Computed values

CaSnPbCl6 [P312] by PET-OMat-S (machine-learned potential) (remark: without LO-TO splitting) => ω_max(Γ) 226 cm-1